{"formula": "tetraphosphorus nonasulfide", "sg": "No. 14", "xc": "diffusion Monte Carlo on cohesion (with LDA's fixed nodes, against r2SCAN+rVV10)", "change in cohesive energy on going from DFT to diffusion QMC [eV per atom]": -0.17}
{"formula": "SrAlSiN3", "sg": "No. 4", "xc": "AFQMC on cohesion (with the RPA's size correction)", "AFQMC cohesive energy [eV per atom]": 5.552, "relative correlation contribution to the cohesive energy [%]": 38}
{"formula": "Ca2SiS4", "sg": "Pnma", "xc": "the RPA on formation and cohesion (on r2SCAN's orbitals)", "ACFDT-RPA formation energy [eV per atom]": -1.78, "RPA cohesive energy [eV per atom]": 4.42}
{"formula": "TlGeS2", "sg": "No. 62", "xc": "G0W0@r2SCAN", "G0W0-corrected r2SCAN minimum direct band gap [eV]": 2.65, "lowest direct bandgap relative to the fundamental bandgap (one-shot GW from r2SCAN) [eV]": 0.08}
{"formula": "Ti3SbN", "sg": "No. 63", "case": "(131) slab", "xc": "DFT-r2SCAN", "electron work function [eV]": 3.91}
{"formula": "HgAl2O(BO3)2", "sg": "No. 155", "xc": "DFT-r2SCAN", "formation energy [eV per atom]": -2.48}
{"formula": "ScMnSi", "sg": "No. 189", "xc": "DFT-r2SCAN", "magnetic moment [μ_B/atom]": 0.00}
{"formula": "MgTe6O13", "sg": "No. 148", "xc": "DFT-r2SCAN", "calculated VBM–CBM gap [eV]": 3.51}